At the r²SCAN+D3(BJ) level, CaBe2Ge2 (space group P4/nmm) (remark: doubtful: it includes the strain energy of another functional's geometry) shows a ΔEf of -0.31 eV/atom.